We ran r²SCAN on an W atom dissolved interstitially in amorphous Si4O5N2 (charge +1, Fermi level at mid-gap, mean over cells' lowest sites) (remark: not checked against measurements; a learned potential made the glass) and found that its E_sol vs. bulk W is 4.62 eV and its E_sol (ref. free W atom) is -3.31 eV.
When a nearest-neighbor H_i–Al_Si pair in tetragonal zirconium silicate (No. 141) (charge +1, spin 1/2, about C1 symmetry, nucleus: Si with 4 O at 1.62 to 1.63 Å, 3.44 Å from the atom with the most spin) is calculated with PBEsol on HSE06 geometries (remark: the isotropic part lacks core polarization), the isotropic ²⁹Si hyperfine parameter A_iso is 3.24 MHz and the silicon-29 dipolar hyperfine coupling constant (A∥ − A_iso)/2 is -0.20 MHz.
When gaseous IrCp(CO)(NCMe) (name: (acetonitrile)(carbonyl)(cyclopentadienyl)iridium) is calculated with r2SCAN-D4//ωB97X-D3(BJ) (remark: not checked against measurements), the vertical ionisation energy (VIE) is 7.36 eV, the AIE (cation rearranges) is 6.28 eV and the VDE of the anion is 2.16 eV.
We ran r2SCAN on HSE06 geometries on a Be_C center in cubic diamond (carbon) (charge -1, spin 1/2, about C3v symmetry, nucleus: C with 3 C at 1.50 to 1.53 Å and 1 Be at 1.63 Å, 2.72 Å from the atom with the most spin, mean of 3 alike) (remark: in a test radical the isotropic part was over 25% off the all-electron value) and found that its carbon-13 contact hyperfine coupling is 12.3 MHz and its b(¹³C) (where A∥ = a + 2b) is 5.99 MHz.